Crystal  Symmetry  Method  Result
copper aluminum sulfide  No. 115  r2SCAN meta-GGA  stiffness matrix element C33 117.2 GPa; stiffness matrix element C44 50.92 GPa; Hill-averaged Poisson ratio 0.315; aggregate compressional wave velocity VP 6.348 km s⁻¹; isotropic aggregate VS 3.297 km s⁻¹; Debye temperature from elastic constants 417.0 K
Ga1 Ni1 Pt1 Zr1  No. 187  DFT (PBEsol)  stiffness matrix element C33 302.7 GPa; stiffness matrix element C44 58.92 GPa; Hill-averaged Poisson ratio 0.341; aggregate compressional wave velocity VP 4.906 km s⁻¹; isotropic aggregate VS 2.409 km s⁻¹; Debye temperature from elastic constants 322.0 K
Mo1 Si2 Ta2  No. 127  DFT (PBEsol)  stiffness matrix element C33 308.6 GPa; stiffness matrix element C44 160.9 GPa; Hill-averaged Poisson ratio 0.264; aggregate compressional wave velocity VP 5.949 km s⁻¹; isotropic aggregate VS 3.369 km s⁻¹; Debye temperature from elastic constants 452.1 K
Cd1 Y1  No. 166  DFT (PBEsol)  stiffness matrix element C33 126.0 GPa; stiffness matrix element C44 26.18 GPa; Hill-averaged Poisson ratio 0.297; aggregate compressional wave velocity VP 3.959 km s⁻¹; isotropic aggregate VS 2.127 km s⁻¹; Debye temperature from elastic constants 241.4 K
Cs1 I2 Tl1  No. 160  DFT (PBEsol)  stiffness matrix element C33 21.04 GPa; stiffness matrix element C44 10.18 GPa; Hill-averaged Poisson ratio 0.334; aggregate compressional wave velocity VP 1.978 km s⁻¹; isotropic aggregate VS 0.987 km s⁻¹; Debye temperature from elastic constants 91.08 K
Cd1 Hg1 Se5 Zn3  No. 160  DFT (PBEsol)  stiffness matrix element C33 106.5 GPa; stiffness matrix element C44 18.45 GPa; Hill-averaged Poisson ratio 0.337; aggregate compressional wave velocity VP 3.760 km s⁻¹; isotropic aggregate VS 1.863 km s⁻¹; Debye temperature from elastic constants 213.7 K
Ca1 Ga1 N1  No. 129  DFT (PBEsol)  stiffness matrix element C33 216.5 GPa; stiffness matrix element C44 55.42 GPa; Hill-averaged Poisson ratio 0.238; aggregate compressional wave velocity VP 5.952 km s⁻¹; isotropic aggregate VS 3.492 km s⁻¹; Debye temperature from elastic constants 461.5 K
Cd2AsI  I-42d  HISS  stiffness matrix element C33 48.90 GPa; stiffness matrix element C44 15.43 GPa; Hill-averaged Poisson ratio 0.344; aggregate compressional wave velocity VP 3.032 km s⁻¹; isotropic aggregate VS 1.480 km s⁻¹; Debye temperature from elastic constants 153.2 K
WMo5N3  P3m1  DFT (PBEsol)  stiffness matrix element C33 544.8 GPa; stiffness matrix element C44 127.4 GPa; Hill-averaged Poisson ratio 0.347; aggregate compressional wave velocity VP 6.667 km s⁻¹; isotropic aggregate VS 3.223 km s⁻¹; Debye temperature from elastic constants 474.1 K
In1 Sn1 Te3  No. 162  rVV10  stiffness matrix element C33 29.36 GPa; stiffness matrix element C44 4.60 GPa; Hill-averaged Poisson ratio 0.329
Bi2 Cd2 Sr1  No. 164  DFT (PBEsol)  stiffness matrix element C33 54.73 GPa; stiffness matrix element C44 6.74 GPa; Hill-averaged Poisson ratio 0.349; aggregate compressional wave velocity VP 2.646 km s⁻¹; isotropic aggregate VS 1.273 km s⁻¹; Debye temperature from elastic constants 134.8 K
Ag1 Cu5 Pt2  No. 123  DFT (PBEsol)  stiffness matrix element C33 214.5 GPa; stiffness matrix element C44 93.15 GPa; Hill-averaged Poisson ratio 0.358; aggregate compressional wave velocity VP 4.545 km s⁻¹; isotropic aggregate VS 2.140 km s⁻¹; Debye temperature from elastic constants 305.2 K
Al1 Cu1 Nb4  No. 97  HSE06 hybrid DFT  stiffness matrix element C33 319.5 GPa; stiffness matrix element C44 97.76 GPa; Hill-averaged Poisson ratio 0.294; aggregate compressional wave velocity VP 6.149 km s⁻¹; isotropic aggregate VS 3.322 km s⁻¹; Debye temperature from elastic constants 433.0 K
Au1 Ba2 Co1 N1  No. 123  HSE06 hybrid DFT  stiffness matrix element C33 245.0 GPa; stiffness matrix element C44 18.52 GPa; Hill-averaged Poisson ratio 0.291; aggregate compressional wave velocity VP 3.700 km s⁻¹; isotropic aggregate VS 2.009 km s⁻¹; Debye temperature from elastic constants 233.6 K
Ti5MoN6  P-3m1  DFT (PBEsol)  stiffness matrix element C33 509.1 GPa; stiffness matrix element C44 221.4 GPa; Hill-averaged Poisson ratio 0.250; aggregate compressional wave velocity VP 9.507 km s⁻¹; isotropic aggregate VS 5.488 km s⁻¹; Debye temperature from elastic constants 860.3 K
Mg5 Sr1  No. 191  HISS  stiffness matrix element C33 68.00 GPa; stiffness matrix element C44 24.60 GPa; Hill-averaged Poisson ratio 0.246; aggregate compressional wave velocity VP 5.146 km s⁻¹; isotropic aggregate VS 2.988 km s⁻¹; Debye temperature from elastic constants 324.1 K